First-principles data

r2SCAN on HSE06 geometries gives Nb on Hf's site next to Y on Hf's site in monoclinic HfO2 [P21/c] (charge -1, spin 1/2, about C1 symmetry, nucleus: Nb with 7 O at 2.00 to 2.26 Å, part of the defect and with the most spin) (remark: transition-metal guests' couplings missed their lab check; much of the isotropic part may be the PAW potential's error; the PAW potential put a test molecule's isotropic part far off; the orbital term is left out, and may be large; in a test radical the isotropic part was over 25% off the all-electron value) an isotropic ⁹³Nb hyperfine coupling a of -269 MHz.